Computed values

PET-MAD-S 1.6 (machine-learned potential) run on CsRbSc₂Se₄ (space group #187) finished: energy of formation = -1.86 eV per atom